DFT results

A Fᵢ center in zinc-blende aluminum phosphide (charge state -1, free-carrier scattering neglected, defect concentration 1 × 10²⁰ cm⁻³, T = 300 K, RTA) was studied in HSE06 (partly with r²SCAN force constants) + T-matrix and Boltzmann transport (remark: the same calculation in r2SCAN missed its lab check on dopants that give free carriers; the defect's scattering is probably a little low; rough, as an atom is too loosely held to be harmonic), where its phonon frequency (below which 50% of the heat is carried) equals 3.3 THz and its phonon mean free path (below which 50% of the heat is carried) equals 93 nm.
Within HSE06 (partly with r²SCAN force constants) + T-matrix and Boltzmann transport, a Feᵢ center in rutile tin dioxide (defect charge +2, spin moment 4 μ_B, concentration 1·10²⁰ cm⁻³, RTA solution at T = 300 K, neglecting scattering by free electrons and holes) (remark: the same calculation in r2SCAN missed its lab check on dopants that give free carriers; the defect's scattering is probably a little low; leaves out scattering by the defect's spin or reorientation) is found to have a phonon frequency (below which 50% of the heat is carried) of 2.3 THz and a phonon mean free path (below which 50% of the heat is carried) of 100 nm.
A Nᵢ center in 4H-silicon carbide (4H, q = -1, n_def = 1×10²⁰ cm⁻³, T = 300 K, RTA without phonon-carrier scattering) was studied in HSE06 (partly with r²SCAN force constants) + T-matrix and Boltzmann transport (remark: the same calculation in r2SCAN missed its lab check on dopants that give free carriers; the defect's scattering is probably a little low; from a small supercell, whose images affect the defect strongly), where its phonon frequency (below which 50% of the heat is carried) equals 2.6 THz and its phonon mean free path (below which 50% of the heat is carried) equals 870 nm.
A Cu_Zn center in zinc oxide (ZnO) (defect charge +1, spin moment 2 μ_B, concentration 1·10²⁰ cm⁻³, RTA solution at T = 300 K, neglecting scattering by free electrons and holes) was studied in r²SCAN + T-matrix and Boltzmann transport (remark: this method missed its lab check on dopants that give free carriers; the defect's scattering is probably a little low; leaves out scattering by the defect's spin or reorientation; the change in the bonds probably reaches beyond the atoms calculated; sensitive to a small gap between the defect's levels), where its phonon frequency (below which 50% of the heat is carried) equals 2.2 THz and its phonon mean free path (below which 50% of the heat is carried) equals 97 nm.
A H_As center in indium arsenide (InAs) (neutral, off-site H, vacancy–interstitial-like, defect concentration 1×10²⁰ cm⁻³, 300 K, RTA) was studied in PBEsol (partly with r²SCAN force constants) + T-matrix and Boltzmann transport (remark: the same calculation in r2SCAN missed its lab check; from a small supercell, whose images affect the defect strongly; the host's gap nearly or wholly closes in this functional; rough, as a distortion around the defect is nearly unstable), where its phonon frequency (below which 50% of the heat is carried) equals 0.70 THz and its phonon mean free path (below which 50% of the heat is carried) equals 360 nm.
Within PBEsol (partly with r²SCAN force constants) + T-matrix and Boltzmann transport, Mo on In's site in bixbyite In2O3 in Ia-3 (C2-symmetric In site, charge +2, 1 unpaired electron, no free-carrier scattering, 1e20 defects/cm³, 300 K, relaxation-time approximation) (remark: the same calculation in r2SCAN missed its lab check on dopants that give free carriers; the defect's scattering is probably a little low; leaves out scattering by the defect's spin or reorientation; the force constants are rough; sensitive to a small gap between the defect's levels) is found to have a phonon frequency (below which 50% of the heat is carried) of 1.3 THz and a phonon mean free path (below which 50% of the heat is carried) of 130 nm.
A La_B center in zinc-blende boron phosphide (+1 charge state, 1 unpaired spin, La displaced from the lattice site, 1×10²⁰ defects per cm³, at 300 K, within the relaxation time approximation, without phonon-carrier scattering) was studied in r²SCAN + T-matrix and Boltzmann transport (remark: this method missed its lab check on dopants that give free carriers; leaves out scattering by the defect's spin or reorientation; rough, as its electronic state depends on the k-points; rough, as an atom is too loosely held to be harmonic), where its phonon frequency (below which 50% of the heat is carried) equals 5.8 THz and its phonon mean free path (below which 50% of the heat is carried) equals 70 nm.
C on Be's site in wurtzite BeO in P63mc (charge -2, C relaxed off the site, like an interstitial beside a vacancy, no free-carrier scattering, 1e20 defects/cm³, 300 K, relaxation-time approximation) was studied in HSE06 (partly with r²SCAN force constants) + T-matrix and Boltzmann transport (remark: the same calculation in r2SCAN missed its lab check on dopants that give free carriers; the defect's scattering is probably a little low), where its phonon frequency (below which 50% of the heat is carried) equals 7.7 THz and its phonon mean free path (below which 50% of the heat is carried) equals 31 nm.